Rb2RuO4 (space group Pnma) was studied in r2SCAN meta-GGA, where its density ρ equals 4.01 g/cm3, its decomposition energy ΔE_d (compound minus competing phases) equals -61 meV per atom and its atomisation energy per atom equals 4.21 eV atom⁻¹. MnFeSn4 (space group I422, No. 97) was studied in r2SCAN meta-GGA, where its density ρ equals 8.10 g/cm3, its decomposition energy ΔE_d (compound minus competing phases) equals 88 meV per atom, its atomisation energy per atom equals 3.42 eV atom⁻¹ and its density of states at the Fermi level equals 0.46 per eV per atom. Within r2SCAN+rVV10, Na2LiBe3As3 (space group R3m) is found to have a density ρ of 3.12 g/cm3, a decomposition energy ΔE_d (compound minus competing phases) of 34 meV per atom and an atomisation energy per atom of 3.26 eV atom⁻¹. KVMoO6 (space group Cm, No. 8) was studied in r2SCAN+rVV10, where its density ρ equals 3.66 g/cm3, its decomposition energy ΔE_d (compound minus competing phases) equals 16 meV per atom and its atomisation energy per atom equals 5.58 eV atom⁻¹. Mn3CuC (space group Pm-3m, No. 221) was studied in r2SCAN meta-GGA, where its density ρ equals 6.48 g/cm3, its atomisation energy per atom equals 4.26 eV atom⁻¹ and its density of states at the Fermi level equals 0.41 per eV per atom. Measurements on Ti3SnC2 (P63/mmc) find a density of 5.95 g/cm³ (theoretical density from lattice parameters). Ti3SnC2 MAX phase (space group P63/mmc) was studied in r2SCAN meta-GGA, where its density ρ equals 5.97 g/cm3, its decomposition energy ΔE_d (compound minus competing phases) equals -32 meV per atom, its atomisation energy per atom equals 6.32 eV atom⁻¹ and its density of states at the Fermi level equals 0.33 per eV per atom. Within r2SCAN+rVV10, RaSr2SeBr4 (space group I4/mcm, No. 140) is found to have a density ρ of 5.36 g/cm3, a decomposition energy ΔE_d (compound minus competing phases) of 61 meV per atom and an atomisation energy per atom of 4.16 eV atom⁻¹. Within r2SCAN meta-GGA, LiMgNiIn (space group F-43m, No. 216) is found to have a density ρ of 5.47 g/cm3, a decomposition energy ΔE_d (compound minus competing phases) of -5 meV per atom, an atomisation energy per atom of 2.85 eV atom⁻¹ and a density of states at the Fermi level of 0.39 per eV per atom. MoFeCo4Ga2 (space group R-3m) was studied in r2SCAN meta-GGA, where its density ρ equals 9.10 g/cm3, its decomposition energy ΔE_d (compound minus competing phases) equals 24 meV per atom, its atomisation energy per atom equals 4.52 eV atom⁻¹ and its density of states at the Fermi level equals 0.33 per eV per atom. RbY2SbS5 (space group C2/m, No. 12) was studied in r2SCAN+rVV10, where its density ρ equals 3.75 g/cm3 and its atomisation energy per atom equals 4.77 eV atom⁻¹. bismuth oxysulfide (space group I4/mmm, No. 139) was studied in vdW-DF-cx, where its density ρ equals 9.15 g/cm3 and its decomposition energy ΔE_d (compound minus competing phases) equals -48 meV per atom. Cr2AlB2 MAB phase was studied in r2SCAN meta-GGA, where its density ρ equals 5.40 g/cm3, its decomposition energy ΔE_d (compound minus competing phases) equals -27 meV per atom, its atomisation energy per atom equals 4.98 eV atom⁻¹ and its density of states at the Fermi level equals 0.56 per eV per atom. LaBC7 (space group Ama2, No. 40) was studied in DFT (PBE), where its density ρ equals 3.69 g/cm3, its decomposition energy ΔE_d (compound minus competing phases) equals 47 meV per atom, its atomisation energy per atom equals 7.38 eV atom⁻¹ and its density of states at the Fermi level equals 0.24 per eV per atom. Within r2SCAN meta-GGA, Ce2CrN3 (space group Immm, No. 71) is found to have a density ρ of 7.59 g/cm3, a decomposition energy ΔE_d (compound minus competing phases) of -59 meV per atom, an atomisation energy per atom of 5.78 eV atom⁻¹ and a density of states at the Fermi level of 0.38 per eV per atom. Li2MnOSe (space group Imma, No. 74) was studied in r2SCAN meta-GGA, where its density ρ equals 4.13 g/cm3, its decomposition energy ΔE_d (compound minus competing phases) equals -5 meV per atom and its atomisation energy per atom equals 3.97 eV atom⁻¹. Measurements on NiP2 (Pa-3) find a density of 4.7 g/cm³ (pyrite). Within DFT (PBE), cubic NiP2 (space group Pa-3) is found to have a density ρ of 4.91 g/cm3, an atomisation energy per atom of 4.31 eV atom⁻¹ and a density of states at the Fermi level of 0.11 per eV per atom. As measured, CdV2O4 (Fd-3m) has a density of 5500 kg/m³. Within DFT (PBE), tetragonal spinel CdV2O4 is found to have a density ρ of 5.59 g/cm3, a decomposition energy ΔE_d (compound minus competing phases) of 131 meV per atom and an atomisation energy per atom of 5.32 eV atom⁻¹. Within r2SCAN+rVV10, ordered Ba0.5Ca0.5PO3 (space group P312, No. 149) is found to have a density ρ of 3.57 g/cm3 and an atomisation energy per atom of 5.76 eV atom⁻¹. TlAgCd2Se4 (space group I-42m) was studied in r2SCAN+rVV10, where its density ρ equals 6.20 g/cm3, its decomposition energy ΔE_d (compound minus competing phases) equals 20 meV per atom and its atomisation energy per atom equals 2.84 eV atom⁻¹. Within r2SCAN+rVV10, palladium trichloride (space group C2/c, No. 15) is found to have a density ρ of 3.99 g/cm3 and an atomisation energy per atom of 2.67 eV atom⁻¹. Within rev-vdW-DF2, PtGeI6 (space group R-3, No. 148) is found to have a density ρ of 5.58 g/cm3. Tl3Au4Te3 (space group P21/m) was studied in DFT (PBEsol), where its density ρ equals 10.76 g/cm3 and its density of states at the Fermi level equals 0.18 per eV per atom. Within r2SCAN meta-GGA, CoNiPt3Cu (space group P-6, No. 174) is found to have a density ρ of 15.59 g/cm3, a decomposition energy ΔE_d (compound minus competing phases) of 108 meV per atom, an atomisation energy per atom of 5.10 eV atom⁻¹ and a density of states at the Fermi level of 0.77 per eV per atom. Mg4MoO3N2 (space group P63/mmc) was studied in r2SCAN meta-GGA, where its density ρ equals 4.76 g/cm3, its decomposition energy ΔE_d (compound minus competing phases) equals 4 meV per atom and its atomisation energy per atom equals 5.26 eV atom⁻¹. In the lab, PbO (phase not stated) shows a density of 9.5 g/cm³ (given as specific gravity) and a cohesive energy of 661.5 kJ/mol (298 K). lead monoxide (space group P-1, No. 2) was studied in r2SCAN+rVV10, where its density ρ equals 8.70 g/cm3 and its atomisation energy per atom equals 4.14 eV atom⁻¹. LuMn5Te8 (space group P3m1, No. 156) was studied in r2SCAN+rVV10, where its density ρ equals 6.53 g/cm3, its decomposition energy ΔE_d (compound minus competing phases) equals 45 meV per atom and its atomisation energy per atom equals 3.64 eV atom⁻¹. Within r2SCAN meta-GGA, MgCu2-type CeNi2 is found to have a density ρ of 9.47 g/cm3, a decomposition energy ΔE_d (compound minus competing phases) of 35 meV per atom, an atomisation energy per atom of 4.74 eV atom⁻¹ and a density of states at the Fermi level of 1.44 per eV per atom. Within r2SCAN+rVV10, GdYSe2S (space group Cmcm, No. 63) is found to have a density ρ of 5.86 g/cm3, a decomposition energy ΔE_d (compound minus competing phases) of -13 meV per atom and an atomisation energy per atom of 5.69 eV atom⁻¹. Within DFT (PBE), FeBe (space group P4/mmm, No. 123) is found to have a density ρ of 5.85 g/cm3, a decomposition energy ΔE_d (compound minus competing phases) of 63 meV per atom, an atomisation energy per atom of 4.47 eV atom⁻¹ and a density of states at the Fermi level of 0.90 per eV per atom. Within r2SCAN+rVV10, Na2Ti(BO3)2 (space group R-3m, No. 166) is found to have a density ρ of 3.09 g/cm3, a decomposition energy ΔE_d (compound minus competing phases) of 18 meV per atom and an atomisation energy per atom of 6.06 eV atom⁻¹. Experimentally, WS2 (P63/mmc) has a cohesive energy of 5.71 eV per atom (heats of formation). Experimentally, WS2 (hexagonal, P63/mmc) has a density of 7.5 g/cm³ (298 K). Within DFT (PBE), tungsten disulphide (space group P21/m, No. 11) is found to have a density ρ of 6.25 g/cm3, a decomposition energy ΔE_d (compound minus competing phases) of 63 meV per atom, an atomisation energy per atom of 5.61 eV atom⁻¹ and a density of states at the Fermi level of 0.10 per eV per atom. When VF2 (tetragonal, P42/mnm) is measured, the density is 3960 kg/m³. Within r2SCAN+rVV10, vanadium(II) fluoride (space group P-3m1, No. 164) is found to have a density ρ of 4.09 g/cm3 and an atomisation energy per atom of 5.19 eV atom⁻¹.